Calculated properties

ordered Ga<sub>0.625</sub>Al<sub>0.375</sub>P (Cm), neutral V<sub>P</sub> center (site 5 of 8), 32-atom cell, from the pure elements by PBEsol => defect formation energy 3.16 eV
Ba6Ga5N (R-3c), Cd substituting for Ga (4-fold site), 1 in 10 by PBEsol => density of states N(E) averaged over approximately E<sub>F</sub> ± 0.4 eV 0.503 states/eV per atom
lithium orthoniobate(110) slab (Pmn2<sub>1</sub>), 8.5 Å film by mBEEF => calculated direct gap E<sub>g</sub>,dir 5.818 eV
Ca$_3$AsClBr$_2$ (P4/mmm, no. 123), neutral arsenic-on-chlorine antisite defect (As$_\text{Cl}$), periodic cell with 28 atoms by r2SCAN => total spin moment m<sub>s</sub> of the cell 1.997 Bohr magnetons
chalcopyrite CdSb<sub>2</sub>Si by HSE06 => stiffness matrix element C44 36.22 GPa, Poisson's ratio (Voigt–Reuss–Hill average) 0.277, longitudinal acoustic velocity (polycrystalline average) 4.096 km s⁻¹, polycrystalline transverse sound velocity 2.276 km s⁻¹, Debye temperature Θ<sub>D</sub> from the average sound velocity 242.4 K
BCo<sub>6</sub>Hf<sub>2</sub>, (111) thin film, about 9 Å thick (on the ordered crystal's own axes), with Ni for the outermost Co by PBEsol => net magnetic moment μ 0.08 μB per atom
CaInClBr2 (Cmcm) by LDA => calculated direct gap E<sub>g</sub>,dir 3.397 eV
BaAl2Sn2 (P4/nmm) by HSE06 => density of states N(E) averaged over approximately E<sub>F</sub> ± 0.4 eV 0.296 states/eV per atom
GeHfTi(001) slab (I4/mmm), 14.7 Å film by LDA (remark: doubtful: it includes the strain energy of another functional's geometry) => surface energy σ 1.94 J/m^2
Mg<sub>2</sub>PdSc<sub>2</sub> (I4/mmm) by r2SCAN => ΔE<sub>f</sub> -0.40 eV/atom
Al<sub>3</sub>In<sub>2</sub>N<sub>8</sub>Sc<sub>3</sub> (P2/m), neutral V<sub>N</sub> center (site 1 of 3), 32-atom cell by HSE06 => calculated widest gap in the density of states around E<sub>F</sub> 1.425 eV, calculated occupied-unoccupied gap 0.000 eV
GaAl2B2P4N (Imm2) by r2SCAN => V/N 14.8 A^3/atom
LiCeCu2P2 (P-3m1), (11-20) surface, 7.9 Å film by PBEsol => net magnetic moment μ 0.15 μB per atom
Ag<sub>5</sub>Al (Pmmn), Zn<sub>Al</sub> center, 1 in 4 by r2SCAN => density of states N(E) averaged over approximately E<sub>F</sub> ± 0.4 eV 0.278 states/eV per atom
BaSiF6 (Fm-3m), (001) surface, 12.8 Å film by HSE06 => ionization potential (IP) 9.83 eV
Rb2Te5 (C2/m), (110) surface, 20.2 Å film by optB88-vdW => calculated bandgap energy 0.66 eV